According to HSE06, cubic NaTaO3 (space group #221) (remark: doubtful) has a hole conductivity effective mass (directional harmonic mean) of 1.518 m0.
At the HSE06+D3 level, C6H6In2F2O4 (space group #2) (under an applied pressure of 1 GPa) (remark: doubtful) shows a hole conductivity effective mass (directional harmonic mean) of 1.422 m0.